DFT results

| Formula | Space group | Theory | Result |
|---|---|---|---|
| Fe₄MnCaO₈ | R3m | r2SCAN+U | energy gain ΔE of the lowest spin order identified, collinear or noncollinear, vs. the candidate's own order 0.0 meV per magnetic atom; noncollinear stabilization energy with the crystal structure held fixed 0.0 meV per magnetic atom; stabilisation energy of non-collinear magnetic order with respect to the lowest-energy collinear order 0.0 meV per magnetic atom; energy gain of noncoplanar order over the lowest coplanar or collinear state 0.0 meV per magnetic atom; ΔE = E(FM) − E(lowest order, noncollinear included) 132 meV per magnetic atom; magnetisation with non-collinear order allowed 0.00 T |
| Fe₃Ag₄LiF₁₄ | R3̄m | r²SCAN | energy gain ΔE of the lowest spin order identified, collinear or noncollinear, vs. the candidate's own order 8.8 meV per magnetic atom; noncollinear stabilization energy with the crystal structure held fixed 9.8 meV per magnetic atom; angle between the nearest non-collinear spins 120 °; stabilisation energy of non-collinear magnetic order with respect to the lowest-energy collinear order 8.8 meV per magnetic atom; energy gain of noncoplanar order over the lowest coplanar or collinear state 0.0 meV per magnetic atom; ΔE = E(FM) − E(lowest order, noncollinear included) 72 meV per magnetic atom |
| RbFeO2 | P21 | r2SCAN+U | energy gain ΔE of the lowest spin order identified, collinear or noncollinear, vs. the candidate's own order 17.8 meV per magnetic atom; noncollinear stabilization energy with the crystal structure held fixed 15.2 meV per magnetic atom; angle between the nearest non-collinear spins 134 °; stabilisation energy of non-collinear magnetic order with respect to the lowest-energy collinear order 17.8 meV per magnetic atom; energy gain of noncoplanar order over the lowest coplanar or collinear state 0.0 meV per magnetic atom; ΔE = E(FM) − E(lowest order, noncollinear included) 315 meV per magnetic atom |
| IrFeO₃ | P6₃/mmc | r²SCAN | energy gain ΔE of the lowest spin order identified, collinear or noncollinear, vs. the candidate's own order 15.3 meV per magnetic atom; noncollinear stabilization energy with the crystal structure held fixed 22.8 meV per magnetic atom; angle between the nearest non-collinear spins 120 °; stabilisation energy of non-collinear magnetic order with respect to the lowest-energy collinear order 15.3 meV per magnetic atom; energy gain of noncoplanar order over the lowest coplanar or collinear state 0.0 meV per magnetic atom; ΔE = E(FM) − E(lowest order, noncollinear included) 275 meV per magnetic atom |
| Cu3V2O8 | R-3m | r2SCAN+U | energy gain ΔE of the lowest spin order identified, collinear or noncollinear, vs. the candidate's own order 0.5 meV per magnetic atom; noncollinear stabilization energy with the crystal structure held fixed 0.7 meV per magnetic atom; angle between the nearest non-collinear spins 120 °; stabilisation energy of non-collinear magnetic order with respect to the lowest-energy collinear order 0.5 meV per magnetic atom; energy gain of noncoplanar order over the lowest coplanar or collinear state 0.0 meV per magnetic atom; ΔE = E(FM) − E(lowest order, noncollinear included) 10 meV per magnetic atom |
| grattarolaite (Fe3O3(PO4)) | R3m | r2SCAN+U | energy gain ΔE of the lowest spin order identified, collinear or noncollinear, vs. the candidate's own order 0.0 meV per magnetic atom; noncollinear stabilization energy with the crystal structure held fixed 0.0 meV per magnetic atom; stabilisation energy of non-collinear magnetic order with respect to the lowest-energy collinear order 0.0 meV per magnetic atom; energy gain of noncoplanar order over the lowest coplanar or collinear state 0.0 meV per magnetic atom; ΔE = E(FM) − E(lowest order, noncollinear included) 171 meV per magnetic atom; magnetisation with non-collinear order allowed 0.00 T |
| PbCu6O8 | Fm-3m | r2SCAN+U | energy gain ΔE of the lowest spin order identified, collinear or noncollinear, vs. the candidate's own order 0.0 meV per magnetic atom; noncollinear stabilization energy with the crystal structure held fixed 0.0 meV per magnetic atom; stabilisation energy of non-collinear magnetic order with respect to the lowest-energy collinear order 0.0 meV per magnetic atom; energy gain of noncoplanar order over the lowest coplanar or collinear state 0.0 meV per magnetic atom; ΔE = E(FM) − E(lowest order, noncollinear included) 52 meV per magnetic atom; magnetisation with non-collinear order allowed 0.00 T |
| In₂FeCuO₅ | P6̄m2 | r2SCAN+U | energy gain ΔE of the lowest spin order identified, collinear or noncollinear, vs. the candidate's own order 13.2 meV per magnetic atom; noncollinear stabilization energy with the crystal structure held fixed 17.3 meV per magnetic atom; angle between the nearest non-collinear spins 120 °; stabilisation energy of non-collinear magnetic order with respect to the lowest-energy collinear order 13.2 meV per magnetic atom; energy gain of noncoplanar order over the lowest coplanar or collinear state 0.0 meV per magnetic atom; ΔE = E(FM) − E(lowest order, noncollinear included) 207 meV per magnetic atom |
| Rh₄MnCu₃O₉ | P6̄m2 | r2SCAN+U | energy gain ΔE of the lowest spin order identified, collinear or noncollinear, vs. the candidate's own order 31.0 meV per magnetic atom; noncollinear stabilization energy with the crystal structure held fixed 21.3 meV per magnetic atom; stabilisation energy of non-collinear magnetic order with respect to the lowest-energy collinear order 20.3 meV per magnetic atom |
| HfMnN₂ | P6₃mc | r²SCAN | energy gain ΔE of the lowest spin order identified, collinear or noncollinear, vs. the candidate's own order 26.6 meV per magnetic atom; noncollinear stabilization energy with the crystal structure held fixed 40.2 meV per magnetic atom; angle between the nearest non-collinear spins 120 °; stabilisation energy of non-collinear magnetic order with respect to the lowest-energy collinear order 26.6 meV per magnetic atom; energy gain of noncoplanar order over the lowest coplanar or collinear state 0.0 meV per magnetic atom; ΔE = E(FM) − E(lowest order, noncollinear included) 341 meV per magnetic atom |
| spinel Cu2GeO4 | I41/amd | r2SCAN+U | energy gain ΔE of the lowest spin order identified, collinear or noncollinear, vs. the candidate's own order 0.0 meV per magnetic atom; noncollinear stabilization energy with the crystal structure held fixed 0.0 meV per magnetic atom; stabilisation energy of non-collinear magnetic order with respect to the lowest-energy collinear order 0.0 meV per magnetic atom; energy gain of noncoplanar order over the lowest coplanar or collinear state 0.0 meV per magnetic atom; ΔE = E(FM) − E(lowest order, noncollinear included) 13 meV per magnetic atom; magnetisation with non-collinear order allowed 0.00 T |
| Fe₃Tl₂CsO₆ | P2₁ | r2SCAN+rVV10 | energy gain ΔE of the lowest spin order identified, collinear or noncollinear, vs. the candidate's own order 28.7 meV per magnetic atom; noncollinear stabilization energy with the crystal structure held fixed 22.8 meV per magnetic atom; angle between the nearest non-collinear spins 156 °; stabilisation energy of non-collinear magnetic order with respect to the lowest-energy collinear order 28.7 meV per magnetic atom; energy gain of noncoplanar order over the lowest coplanar or collinear state 0.0 meV per magnetic atom; ΔE = E(FM) − E(lowest order, noncollinear included) 446 meV per magnetic atom |
| TiGaIn₃Fe₆MnO₁₈ | P312 | r2SCAN+U | energy gain ΔE of the lowest spin order identified, collinear or noncollinear, vs. the candidate's own order 12.3 meV per magnetic atom; noncollinear stabilization energy with the crystal structure held fixed 14.7 meV per magnetic atom; stabilisation energy of non-collinear magnetic order with respect to the lowest-energy collinear order 12.3 meV per magnetic atom; energy gain of noncoplanar order over the lowest coplanar or collinear state 0.0 meV per magnetic atom; ΔE = E(FM) − E(lowest order, noncollinear included) 208 meV per magnetic atom |
| V₄Nb₂O₉ | P1 | r²SCAN | energy gain ΔE of the lowest spin order identified, collinear or noncollinear, vs. the candidate's own order 11.5 meV per magnetic atom; noncollinear stabilization energy with the crystal structure held fixed 6.1 meV per magnetic atom; stabilisation energy of non-collinear magnetic order with respect to the lowest-energy collinear order 11.5 meV per magnetic atom; ΔE = E(FM) − E(lowest order, noncollinear included) 236 meV per magnetic atom |
| Re₂Cu₃O₁₀ | R3̄m | r2SCAN+U | energy gain ΔE of the lowest spin order identified, collinear or noncollinear, vs. the candidate's own order 0.0 meV per magnetic atom; noncollinear stabilization energy with the crystal structure held fixed 0.9 meV per magnetic atom; stabilisation energy of non-collinear magnetic order with respect to the lowest-energy collinear order 0.0 meV per magnetic atom; energy gain of noncoplanar order over the lowest coplanar or collinear state 0.0 meV per magnetic atom; ΔE = E(FM) − E(lowest order, noncollinear included) 17 meV per magnetic atom; magnetisation with non-collinear order allowed 0.05 T |
| Tc₄Mn₃CaO₁₂ | Im3̄ | r2SCAN+U | energy gain ΔE of the lowest spin order identified, collinear or noncollinear, vs. the candidate's own order 8.7 meV per magnetic atom; noncollinear stabilization energy with the crystal structure held fixed 10.0 meV per magnetic atom; angle between the nearest non-collinear spins 114 °; stabilisation energy of non-collinear magnetic order with respect to the lowest-energy collinear order 8.7 meV per magnetic atom; energy gain of noncoplanar order over the lowest coplanar or collinear state 0.0 meV per magnetic atom; ΔE = E(FM) − E(lowest order, noncollinear included) 177 meV per magnetic atom |
| KFe3Mo2O11 | P321 | r2SCAN+U | energy gain ΔE of the lowest spin order identified, collinear or noncollinear, vs. the candidate's own order 14.6 meV per magnetic atom; noncollinear stabilization energy with the crystal structure held fixed 18.7 meV per magnetic atom; angle between the nearest non-collinear spins 120 °; stabilisation energy of non-collinear magnetic order with respect to the lowest-energy collinear order 14.6 meV per magnetic atom; energy gain of noncoplanar order over the lowest coplanar or collinear state 0.0 meV per magnetic atom; ΔE = E(FM) − E(lowest order, noncollinear included) 218 meV per magnetic atom |
| MnO(OH)·H₂O | P1 | r2SCAN+U | energy gain ΔE of the lowest spin order identified, collinear or noncollinear, vs. the candidate's own order 21.3 meV per magnetic atom; noncollinear stabilization energy with the crystal structure held fixed 2.5 meV per magnetic atom; angle between the nearest non-collinear spins 98 °; stabilisation energy of non-collinear magnetic order with respect to the lowest-energy collinear order 2.6 meV per magnetic atom; energy gain of noncoplanar order over the lowest coplanar or collinear state 0.0 meV per magnetic atom; magnetisation with non-collinear order allowed 0.00 T |
| Mn₃CaO₄ | I4̄2m | r²SCAN | energy gain ΔE of the lowest spin order identified, collinear or noncollinear, vs. the candidate's own order 18.1 meV per magnetic atom; noncollinear stabilization energy with the crystal structure held fixed 21.0 meV per magnetic atom; angle between the nearest non-collinear spins 124 °; stabilisation energy of non-collinear magnetic order with respect to the lowest-energy collinear order 18.1 meV per magnetic atom; energy gain of noncoplanar order over the lowest coplanar or collinear state 0.0 meV per magnetic atom; ΔE = E(FM) − E(lowest order, noncollinear included) 221 meV per magnetic atom |
| Li2Mn4FeAlO8 | Cc | r2SCAN+U | energy gain ΔE of the lowest spin order identified, collinear or noncollinear, vs. the candidate's own order 10.0 meV per magnetic atom; noncollinear stabilization energy with the crystal structure held fixed 9.8 meV per magnetic atom; angle between the nearest non-collinear spins 114 °; stabilisation energy of non-collinear magnetic order with respect to the lowest-energy collinear order 10.0 meV per magnetic atom; energy gain of noncoplanar order over the lowest coplanar or collinear state 0.9 meV per magnetic atom; ΔE = E(FM) − E(lowest order, noncollinear included) 149 meV per magnetic atom |
| FeCsO₂ | C2/c | r2SCAN+U | energy gain ΔE of the lowest spin order identified, collinear or noncollinear, vs. the candidate's own order 0.0 meV per magnetic atom; noncollinear stabilization energy with the crystal structure held fixed 0.0 meV per magnetic atom; stabilisation energy of non-collinear magnetic order with respect to the lowest-energy collinear order 0.0 meV per magnetic atom; energy gain of noncoplanar order over the lowest coplanar or collinear state 0.0 meV per magnetic atom; ΔE = E(FM) − E(lowest order, noncollinear included) 176 meV per magnetic atom; magnetisation with non-collinear order allowed 0.00 T |
| ZrAlFe₃MgO₉ | P3c1 | r²SCAN | energy gain ΔE of the lowest spin order identified, collinear or noncollinear, vs. the candidate's own order 15.8 meV per magnetic atom; noncollinear stabilization energy with the crystal structure held fixed 25.3 meV per magnetic atom; angle between the nearest non-collinear spins 120 °; stabilisation energy of non-collinear magnetic order with respect to the lowest-energy collinear order 15.8 meV per magnetic atom; energy gain of noncoplanar order over the lowest coplanar or collinear state 0.0 meV per magnetic atom; ΔE = E(FM) − E(lowest order, noncollinear included) 349 meV per magnetic atom |
| Mo₂Fe₄O₉ | P1̄ | r2SCAN+U | energy gain ΔE of the lowest spin order identified, collinear or noncollinear, vs. the candidate's own order 2.2 meV per magnetic atom; noncollinear stabilization energy with the crystal structure held fixed 0.0 meV per magnetic atom; angle between the nearest non-collinear spins 147 °; stabilisation energy of non-collinear magnetic order with respect to the lowest-energy collinear order 2.2 meV per magnetic atom; energy gain of noncoplanar order over the lowest coplanar or collinear state 0.0 meV per magnetic atom; ΔE = E(FM) − E(lowest order, noncollinear included) 253 meV per magnetic atom |
| Nb₃CaO₆ | Immm | r²SCAN | energy gain ΔE of the lowest spin order identified, collinear or noncollinear, vs. the candidate's own order 0.0 meV per magnetic atom; noncollinear stabilization energy with the crystal structure held fixed 0.0 meV per magnetic atom; stabilisation energy of non-collinear magnetic order with respect to the lowest-energy collinear order 0.0 meV per magnetic atom; energy gain of noncoplanar order over the lowest coplanar or collinear state 0.0 meV per magnetic atom; ΔE = E(FM) − E(lowest order, noncollinear included) 9 meV per magnetic atom; magnetisation with non-collinear order allowed 0.00 T |
| Rh₄Ga₂FeMnO₁₂ | P6̄m2 | r2SCAN+U | energy gain ΔE of the lowest spin order identified, collinear or noncollinear, vs. the candidate's own order 17.1 meV per magnetic atom; noncollinear stabilization energy with the crystal structure held fixed 20.7 meV per magnetic atom; angle between the nearest non-collinear spins 120 °; stabilisation energy of non-collinear magnetic order with respect to the lowest-energy collinear order 17.1 meV per magnetic atom; energy gain of noncoplanar order over the lowest coplanar or collinear state 0.0 meV per magnetic atom; ΔE = E(FM) − E(lowest order, noncollinear included) 185 meV per magnetic atom |
| rock-salt MnO | Fm-3m | r2SCAN+U | energy gain ΔE of the lowest spin order identified, collinear or noncollinear, vs. the candidate's own order 0.0 meV per magnetic atom; noncollinear stabilization energy with the crystal structure held fixed 0.0 meV per magnetic atom; stabilisation energy of non-collinear magnetic order with respect to the lowest-energy collinear order 0.0 meV per magnetic atom; energy gain of noncoplanar order over the lowest coplanar or collinear state 0.0 meV per magnetic atom; ΔE = E(FM) − E(lowest order, noncollinear included) 71 meV per magnetic atom; magnetisation with non-collinear order allowed 0.00 T |
| KBa2SrCrTiRu2O12 | R3m | r²SCAN | energy gain ΔE of the lowest spin order identified, collinear or noncollinear, vs. the candidate's own order 0.0 meV per magnetic atom; noncollinear stabilization energy with the crystal structure held fixed 0.0 meV per magnetic atom; stabilisation energy of non-collinear magnetic order with respect to the lowest-energy collinear order 0.0 meV per magnetic atom; energy gain of noncoplanar order over the lowest coplanar or collinear state 0.0 meV per magnetic atom; ΔE = E(FM) − E(lowest order, noncollinear included) 193 meV per magnetic atom; magnetisation with non-collinear order allowed 0.00 T |
| Cu2NiO3 | Pmmn | r2SCAN+U | energy gain ΔE of the lowest spin order identified, collinear or noncollinear, vs. the candidate's own order 0.0 meV per magnetic atom; noncollinear stabilization energy with the crystal structure held fixed 0.0 meV per magnetic atom; stabilisation energy of non-collinear magnetic order with respect to the lowest-energy collinear order 0.0 meV per magnetic atom; energy gain of noncoplanar order over the lowest coplanar or collinear state 0.0 meV per magnetic atom; ΔE = E(FM) − E(lowest order, noncollinear included) 81 meV per magnetic atom; magnetisation with non-collinear order allowed 0.00 T |
| FeI | F4̄3m | r2SCAN+U+rVV10 | energy gain ΔE of the lowest spin order identified, collinear or noncollinear, vs. the candidate's own order 0.0 meV per magnetic atom; noncollinear stabilization energy with the crystal structure held fixed 0.0 meV per magnetic atom; stabilisation energy of non-collinear magnetic order with respect to the lowest-energy collinear order 0.0 meV per magnetic atom; energy gain of noncoplanar order over the lowest coplanar or collinear state 0.0 meV per magnetic atom; ΔE = E(FM) − E(lowest order, noncollinear included) 25 meV per magnetic atom; magnetisation with non-collinear order allowed 0.00 T |
| Fe₆La₄O₁₅ | Cm | r²SCAN | energy gain ΔE of the lowest spin order identified, collinear or noncollinear, vs. the candidate's own order 14.5 meV per magnetic atom; noncollinear stabilization energy with the crystal structure held fixed 11.2 meV per magnetic atom; angle between the nearest non-collinear spins 120 °; stabilisation energy of non-collinear magnetic order with respect to the lowest-energy collinear order 14.5 meV per magnetic atom; ΔE = E(FM) − E(lowest order, noncollinear included) 220 meV per magnetic atom |